First-principles data

Q: What does r2SCAN with half a core hole give for an O atom (neighbours Ga at 1.82 Å (which has 4 O), Zn at 1.96 Å (4 O), In at 2.05 Å (5 O)) in low-density a-InGaZnO4 model with ρ = 5.53 g·cm⁻³ (pristine, quenched model 2, 1 eV broadening, energies calibrated against the measured ZnO peak) (remark: not checked against measurements; a learned potential made the glass)?
A: The peak absorption cross section at the oxygen K edge (1st peak out of 3) is 1.06 Mb, the σ_abs at O K-edge peak 2 of 3 is 1.04 Mb and the O K-edge absorption cross section at the 3rd of 3 peaks is 0.46 Mb.

Q: What does DFT-r2SCAN give for W_Ga with added H near the a-HfO2/a-InGa3Zn2O8 interface (a-InGa3Zn2O8 side of interface 1, d = 4.0 Å) (remark: one site in one model; includes a wider rearrangement of the stack; not checked against measurements)?
A: The binding energy versus interstitial H 4.9 Å into amorphous InGa3Zn2O8, positive if bound, p-type limit with EF at the a-InGa3Zn2O8 VBM is 0.25 eV, the binding energy (positive if bound) relative to interstitial H 4.9 Å into the amorphous InGa3Zn2O8, Fermi level at mid-gap of amorphous InGa3Zn2O8 is 0.25 eV and the binding energy (positive if bound) relative to interstitial H 4.9 Å into the amorphous InGa3Zn2O8, Fermi level at the CBM of amorphous InGa3Zn2O8 is 0.25 eV.

Task: estimate the r2SCAN + transition-state theory with a kT/h prefactor result for an As_2O≡Ga• centre near the interface of Al2O3 on Ga-terminated GaAs(001) (0.5 Å into the GaAs from interface 2, the lower cation-terminated (001) face of GaAs against Al2O3, total charge +1, reaction: Ga-H + H on an anion → bare Ga + H2) (remark: one path at one site in one model; not checked against measurements).
Answer: log10 of the zero-point-energy-corrected forward reaction frequency in Hz (s⁻¹) at 125 °C 4.9, log10 of the zero-point-energy-corrected forward reaction frequency in Hz (s⁻¹) at 400 °C 8.4, log10(k_rev/s⁻¹) with zero-point energy correction at 125 °C 9.5 and log10(k_rev/s⁻¹) with zero-point energy correction at 400 °C 11.1

Task: estimate the DFT-r2SCAN result for a substrate-free layer, 1.82 nm thick, parallel to the (110) plane of NiAl (No. 221) (slab of 9 atomic layers, ordered N adlayer (8.6 atoms/nm²) on the top surface) (remark: the adsorbed layer is unstable against desorbing as molecules).
Answer: density of states at the Fermi energy per conductor atom 0.401 states/(eV atom)

Q: What does transition-state theory on r2SCAN+rVV10 give for tricarbonyl(trimethylenemethane)ruthenium adsorbed on a full inhibitor layer of butanoic acid (bound by nPrCOOH + NH2* → C4H7O2* + NH3; 4.3 per nm²), less one molecule per cell, on amorphous Si3N4 film surface with NH2 and NH site densities of 4.3 and 4.3 nm⁻², respectively (A = 1.16 nm² per cell) (remark: not checked against measurements; one patch of a glass that a learned potential made; the slab has a lower form; with estimated vibrations)?
A: The Arrhenius Ea for molecular desorption at 250 °C is 0.49 eV, the log10 of the prefactor of molecular desorption in s⁻¹ at 250 °C is 17.6, the log10[k_des,mol (s⁻¹)] at 150 °C is 11.7 and the log10[k_des,mol (s⁻¹)] at 250 °C is 12.8.

Task: estimate the DFT-r2SCAN result for La6Pd13Zn4 (No. 229) (r2SCAN-optimized geometry).
Answer: G/A (ballistic) across (001) 0.265 ×10¹⁵ S/m², G/A (ballistic) across (110) 0.269 ×10¹⁵ S/m² and G/A (ballistic) across (111) 0.272 ×10¹⁵ S/m²

Task: estimate the RPBE on rescaled rev-vdW-DF2 geometries result for atomic B on the Ru/Si-terminated CsCl-type RuSi(110) surface (1.4 boron atoms per square nanometre, energetically most favourable site) (remark: the same calculation in rev-vdW-DF2 missed its lab check on pure metals).
Answer: B adsorbate formation energy relative to BH3(g) less 3/2 H2(g) (negative means exothermic) 0.14 eV

Q: What does LAK on r2SCAN geometries give for an In atom (bonded to 6 O at 2.06 to 2.40 Å) in amorphous ternary oxide containing indium and gallium in a mole ratio of 1 to 1 (undefected host, quenched structure no. 2) (remark: such values missed their lab check, which had only other elements; a learned potential made the glass)?
A: The ¹¹⁵In nuclear quadrupole coupling constant (C_Q) is 250 MHz.

Task: estimate the r2SCAN+rVV10 result for a shorted capacitor of polar (Pca21) Hf0.5Zr0.5O2 (111) between Ru(0001) electrodes (6 cation planes thick, ordered alloy, hcp Ru strained to fit the film, abrupt single-domain model, polarization counted from cubic fluorite, with 1/2 N added for each outermost cation at its top interface, polarized away from the top interface, planes counted from the interface that the polarization points away from) (remark: not checked against measurements).
Answer: N(EF) in cation plane 1 0.032 per eV per cation, N(EF) in cation plane 2 0.0016 per eV per cation, N(EF) in cation plane 3 0.00011 per eV per cation, N(EF) in cation plane 4 0.00029 per eV per cation, N(EF) in cation plane 5 0.0053 per eV per cation and N(EF) in cation plane 6 0.11 per eV per cation

Q: What does optB88-vdW//rev-vdW-DF2 give for the conversion of adsorbed MoOCl3 and adsorbed boron into adsorbed MoOCl2 and adsorbed BCl on Mo(110) (remark: this method puts whole depositions too far uphill)?
A: The surface reaction energy ΔE, each adsorbate in its own cell is 0.29 eV.

Task: estimate the RPBE//rev-vdW-DF2 result for the elementary step Mo(NH2)F2* → MoF2* + NH2* on the Mo/N termination of β-Mo2N(001) (remark: this method puts whole depositions too far uphill).
Answer: surface reaction energy ΔE, each adsorbate in its own cell 0.42 eV

Task: estimate the optB88-vdW//rev-vdW-DF2 result for the reaction Ti(N(CH3)2)2Cl2* + H* → Ti(N(CH3)2)Cl2* + HN(CH3)2* on Al-terminated γ-TiAl(110) (remark: the same calculation in rev-vdW-DF2 missed its lab check).
Answer: activation energy relative to the separately adsorbed reactants 1.65 eV

Q: What does RPBE on r2SCAN geometries give for Ag diffusion via vacancies in Ir (No. 225) (substituting for Ir, as a complex with a vacant Ir site) (remark: the same calculation in r2SCAN missed its lab check on differences between solutes)?
A: The activation energy of diffusion with equilibrium vacancies is 3.68 eV and the Ea for diffusion at constant cv is 2.20 eV.

Q: What does harmonic transition-state theory on rev-vdW-DF2 give for the reaction Al(N(CH3)2)(Cp)* → Al(N(CH3)2)* + (Cp)* on Al-terminated RuAl(100) (remark: this method missed its lab check on barriers)?
A: The lg(k_fwd/s⁻¹) at 200 °C is 8.1, the lg(k_fwd/s⁻¹) at 300 °C is 8.9, the lg(k_fwd/s⁻¹) at 400 °C is 9.5 and the log10 of the reverse rate constant in s⁻¹ at 300 °C, per site at unit coverages is 8.4.

Q: What does RPBE give for Ni on Al's site paired with one Al vacancy in Ni5Al3 (Cmmm) (with the a axis shorter than b) (remark: the same calculation in r2SCAN missed its lab check on diffusion in compounds; a lower form of the defect may exist)?
A: The migration barrier along c is 1.36 eV and the activation energy for diffusion along c (formation + migration), stoichiometric crystal at 300 °C is 3.15 eV.

Q: What does r2SCAN ΔSCF on r2SCAN+rVV10 geometries give for an O atom (bonded to C, and to Ru of the surface) of intact adsorbed MeCHO on Ru(0001) surface with a 1/4 ML p(2×2) oxygen adlayer in hcp hollow sites (coverage 0.99 × 10¹⁴ cm⁻²) (remark: not checked against measurements)?
A: The core-level O 1s binding-energy shift (relative to O bonded to C in gaseous MeCHO, after adding the adsorbate-free surface's work function) is -1.16 eV, the initial-state part of the O 1s shift (relative to O bonded to C in gaseous MeCHO, after adding the adsorbate-free surface's work function) is 2.64 eV and the final-state (screening) part of the O 1s shift (relative to O bonded to C in gaseous MeCHO, after adding the adsorbate-free surface's work function) is -3.80 eV.